Compound; System; Method; Remark; Result
one W-for-Al substitution 2.3 Å deep in θ-CuAl2(001) with Al termination; -; RPBE on rescaled rev-vdW-DF2 geometries; the same calculation in rev-vdW-DF2 missed its lab check on pure metals; "substitution energy (W taken from solid W, Al returned to solid Al) 1.47 eV; segregation energy (from the like site 4.7 Å deep, negative if this site is favored) 0.24 eV"
trisilylamine adsorbed on amorphous SiO2 with 4.1 Si-CH3 per nm²; coverage 0.69 per nm², intact; ωB97M-V//r2SCAN+rVV10; "not checked against measurements; one small patch, and a learned potential made the glass"; adsorption energy (negative if bound) -0.66 eV
saddle point for H migration into the Co/Si-terminated (110) surface of CoSi2; 1.2 H atoms/nm², between its most stable site on the surface and that up to 2.15 Å deep; rev-vdW-DF2; -; "largest displacement of a host atom 0.39 Å; strain energy of the host lattice 0.28 eV"
monoclinic (P21/c) HfO2 with Y on 12.5% of the cation sites, Ce on 6.25% of the cation sites and compensating vacancies on 3.12% of the O sites; stress-free, one quasi-random Hf26Y4Ce2O62 cell; DFT-HSE06; not checked against measurements; "shortest edge of the pseudocubic cell 5.204 Å; middle edge of the pseudocubic cell 5.209 Å; longest edge of the pseudocubic cell 5.367 Å"